Computed values

* CCCHC(CF$_{2}$)O* dissociating to CCCHC(CF)O* + F* on Al/Cu-terminated θ-CuAl$_{2}$(101): harmonic transition-state theory on rev-vdW-DF2 (remark: this method missed its lab check on barriers) base-10 logarithm of the forward reaction rate constant in s⁻¹ at 200 °C 7.6, base-10 logarithm of the forward reaction rate constant in s⁻¹ at 300 °C 8.4, base-10 logarithm of the forward reaction rate constant in s⁻¹ at 400 °C 9.0, log10 of the site-normalized backward rate constant in s⁻¹ at unit coverages, 300 °C -5.9
* Al(acac)I2* → AlI$_{2}$* + acac* on the Al-terminated NiAl(100) surface, acac: acetylacetonate: optB88-vdW//rev-vdW-DF2 (remark: this method puts whole depositions too far uphill; an adsorbate has partly split) ΔE$_{r}$ (each adsorbed species calculated separately) 0.10 eV
* clean (111) surface of palladium, O atom (bonded to C, and to Pd of the surface) of intact adsorbed Mo(CO)6, adsorbed at an areal density of 0.95/nm²: RPBE ΔSCF on r2SCAN+rVV10 geometries (remark: its lab check passed, but had no case like this; at best metastable, as a reacted form is lower) BE(O 1s) relative to the Fermi edge with single-line experimental calibration 530.74 eV
* H-covered Si(001)-2×1, reaction Ga(CH3)3(g) + H* → Ga(CH3)2* + CH4(g) (exchange with a surface group; the two bonds swap partners) at a surface Ge atom next to Ge, 2.36 nm² cell: transition-state theory on HSE06-D3(BJ)//r2SCAN+rVV10 (remark: not checked against measurements) log10 of the barrier-crossing rate in s⁻¹ per vacant site from the gas phase at 400 °C and 1 Torr -2.1, log10 of the barrier-crossing rate in s⁻¹ per vacant site from the gas phase at 600 °C and 1 Torr -1.2, log10 of the barrier-crossing rate in s⁻¹ per vacant site from the gas phase at 800 °C and 1 Torr -0.7, log10 of the barrier-crossing rate in s⁻¹ per vacant site from the gas phase at 1000 °C and 1 Torr -0.3, log10 of the rate constant (s⁻¹) for reaction from the adsorbed state at 400 °C 5.1, log10 of the rate constant (s⁻¹) for reaction from the adsorbed state at 600 °C 6.6
* interstitial Au in amorphous ZrB$_{2}$, atom relaxed after insertion at the largest voids, unweighted mean over sites: RPBE on r2SCAN geometries (remark: not checked against measurements; a learned potential made the glass) insertion energy relative to bulk Au 0.94 eV
* (110) face of bare tantalum, ordered monolayer of the carboxylic acid C13H10O2 (R-COOH → RCOO* + ½ H2, R = biphenyl-4-yl), coverage 5.21 molecules nm⁻², 2 per surface cell: optB88-vdW on rev-vdW-DF2 geometries (remark: not checked against measurements; noisy by about 0.05 eV) bare-substrate work function 4.99 eV
* clean p(2×2)-reconstructed Ge(100) surface with asymmetric (buckled) dimers after uptake of 9.4 S atoms/nm², 1.28 nm^2 surface supercell: r2SCAN+rVV10 (remark: a rebuilt layer, which a real surface needn't reach; this method missed its lab check on level shifts) ΔE$_{vac}$ vs. the unmodified surface (referenced to the potential deep in the slab) 1.29 eV
* WO$_{2}$(CH$_{3}$)Cl···In(CH$_{3}$)$_{2}$Cl product complex formed by gas-phase ligand exchange between WO$_{2}$Cl$_{2}$ and In(CH$_{3}$)$_{3}$, 2S+1 = 1: ωB97X-D3(BJ) entropy difference ΔS vs. free reactants (298 K, 1 bar) -185.6 J/(mol K), bond length d_O–In of the additional bond between the two reacting species 2.24 angstrom, MBO(O–In) for the additional bond between reactants 1 and 2 0.29, overall charge on the first reactant's atoms by Hirshfeld (stockholder) partitioning -0.25 e
* interstitial H in amorphous In-Ga-Zn oxide (In:Ga:Zn = 5:1:6), 162-atom sample no. 2, Fermi level at the conduction band minimum, against ½H2: DD-PBE0 (remark: a learned potential made the glass; not checked against measurements; includes a lasting rearrangement of the glass) formation energy of the charge -1 defect at its most stable site as an OH group with two electrons trapped alongside -0.41 eV
* vacuum-separated ZrO$_{2}$ (010) slab containing 6 cation planes and constructed from the non-centrosymmetric orthorhombic structure (space group Pca2_1), polar axis: c, adsorbate: O as peroxide, atoms added per face per cell: 2, cell area: 27 Å²: HSE06 on r2SCAN+rVV10 geometries (remark: not checked against measurements; the bare film is only metastable) adsorption energy per O atom as peroxide, relative to the bare film and O$_{2}$ (negative if favorable) 0.258 eV, change in ionization potential relative to the bare film (from the bulk VBM, averaged over both surfaces) 1.83 eV
* W (Im-3m), Ir on W's site at the top of the slip by 1/2[11-1] on (112): PBEsol on r2SCAN geometries (remark: not checked against measurements) segregation energy at the site closest to the fault plane (negative = bound) -1.291 eV
* a-In-Ga-O (cation ratio In:Ga = 1:2), In atom (bonded to 5 O; 3.62 Å from the defect) at an O vacancy with one H 4.3 Å away (charge +1; as H on metal; the missing O was bonded to 1 In and 2 Ga; the metals nearest to the vacant site are Ga at 1.9 Å, In at 2.0 Å, Ga at 2.3 Å, In at 2.9 Å and Ga at 3.5 Å): r2SCAN (remark: such values missed their lab check, which had only other elements; a learned potential made the glass; the sign means little, as η is near 1) QCC C_Q for In-115 113 MHz, quadrupolar asymmetry 0.93
* [Pt(NH$_{3}$)(OH)$_{4}$(H$_{2}$O)] species in an aqueous medium, singlet state, octahedral geometry: ωB97M-V/SMD//B3LYP-D4 with no outer waters HOMO energy -9.859 eV, LUMO eigenvalue (state may have diffuse character) 0.469 eV, implicit-solvent free energy of solvation -154.8 kJ mol⁻¹, total dipole moment 8.32 D
* dissociation step *SiH$_{2}$OCH(CH$_{3}$)$_{2}$ → *CH$_{3}$CH(CH$_{3}$)O + *SiH$_{2}$ on the (0001) facet of Ti$_{5}$Si$_{3}$ terminated by both Si and Ti: r2SCAN+rVV10//rev-vdW-DF2 (remark: not checked against measurements; run without spin, with rev-vdW-DF2's change with spin added; the program warned about an electronic state) ΔE$_{r}$ (each adsorbed species calculated separately) -0.92 eV
* amorphous indium gallium zinc oxide with an atomic ratio of In:Ga:Zn = 4:1:1, Zn atom (bonded to 5 O; 3.39 Å from the defect) at an O vacancy (charge +2; the missing O was bonded to 2 In and 1 Zn; nearest metals In at 2.3 Å, Zn at 2.4 Å, In at 2.6 Å, Zn at 2.9 Å and In at 3.1 Å): LAK on r2SCAN geometries (remark: such values missed their lab check; a learned potential made the glass) ⁶⁷Zn quadrupolar coupling constant C_Q 9.5 MHz
* a shorted capacitor of wurtzite Al0.67Sc0.33N (0001) between Pt(111) electrodes, 8 cation planes thick, ordered alloy with zigzag chains of the rarer cation, fcc Pt strained to fit the film, abrupt single-domain model, polarized from bottom to top, with one N moved from the film's outermost layer into the electrode at the top interface, one per 55 Å², neutral cell, planes counted from the interface that the polarization points away from: r2SCAN+rVV10 (remark: not checked against measurements) out-of-plane polar cation–anion displacement in cation layer 1 0.41 angstrom, out-of-plane polar cation–anion displacement in cation layer 2 0.48 angstrom, out-of-plane polar cation–anion displacement in cation layer 3 0.48 angstrom, out-of-plane polar cation–anion displacement in cation layer 4 0.48 angstrom, out-of-plane polar cation–anion displacement in cation layer 5 0.48 angstrom, out-of-plane polar cation–anion displacement in cation layer 6 0.48 angstrom